Simulation summary

Calculations on hexagonal Pt$_6$Pd$_2$LaCaB$_2$ (P6/mmm, no. 191) with r2SCAN meta-GGA yield a mean Bader charge (Ca) of 1.49 e, a mean Bader charge (La) of 1.74 e, a mean Bader charge (Pd) of -0.27 e, a mean Bader charge (Pt) of -0.56 e and a mean Bader charge (B) of 0.33 e.

Calculations on Y₂MnC₂ (Pnma, no. 62) with r2SCAN meta-GGA yield a mean Bader charge (Y) of 1.65 e, a mean Bader charge (Mn) of 0.31 e and a mean Bader charge (C) of -1.80 e.

With r2SCAN meta-GGA, we obtain for Ca2Pt4Ge3P (P-4m2) a mean Bader charge (Ca) of 1.46 e, a mean Bader charge (Pt) of -0.96 e, a mean Bader charge (Ge) of 0.37 e and a mean Bader charge (P) of -0.19 e.

Calculations on tetragonal GaZn$_4$Pd$_3$Sr$_2$ (P$\bar{4}$m2, no. 115) with r2SCAN meta-GGA yield a mean Bader charge (Sr) of 1.40 e, a mean Bader charge (Pd) of -0.91 e, a mean Bader charge (Zn) of 0.04 e and a mean Bader charge (Ga) of -0.24 e.

With r2SCAN meta-GGA, we obtain for Zr8FeRh3 (C222) a mean Bader charge (Zr) of 0.91 e, a mean Bader charge (Fe) of -1.41 e and a mean Bader charge (Rh) of -1.96 e.

With r2SCAN meta-GGA, we obtain for monoclinic KCm(NH$_2$)$_4$ (C2/c, no. 15) a mean Bader charge (K) of 0.84 e, a mean Bader charge (Cm) of 2.08 e, a mean Bader charge (N) of -1.36 e and a mean Bader charge (H) of 0.32 e.

With r2SCAN meta-GGA, we obtain for smithsonite (ZnCO$_3$) a mean Bader charge (Zn) of 1.46 e, a mean Bader charge (C) of 2.38 e and a mean Bader charge (O) of -1.28 e.

Calculations on tetragonal AlNiGe (P4/nmm, no. 129) with r2SCAN meta-GGA yield a mean Bader charge (Ni) of -1.02 e, a mean Bader charge (Al) of 1.87 e and a mean Bader charge (Ge) of -0.85 e.

Calculations on monoclinic In$_2$Ca$_3$ (C2/c, no. 15) with r2SCAN meta-GGA yield a mean Bader charge (Ca) of 1.29 e and a mean Bader charge (In) of -1.93 e.

Calculations on CsAcTe4 (P4/nbm) with r2SCAN+rVV10 yield a mean Bader charge (Cs) of 0.78 e, a mean Bader charge (Ac) of 1.88 e and a mean Bader charge (Te) of -0.66 e.

Calculations on triclinic C$_{20}$H$_{16}$Cl$_2$O$_4$ (P$\bar{1}$, no. 2) with r2SCAN+rVV10 yield a mean Bader charge (C) of 0.20 e, a mean Bader charge (H) of 0.08 e, a mean Bader charge (O) of -1.19 e and a mean Bader charge (Cl) of -0.27 e.

With r2SCAN+rVV10, we obtain for monoclinic C$_{10}$H$_{11}$MnO$_3$ (P2$_1$/m, no. 11) a mean Bader charge (Mn) of 1.04 e, a mean Bader charge (H) of 0.05 e, a mean Bader charge (C) of 0.21 e and a mean Bader charge (O) of -1.22 e.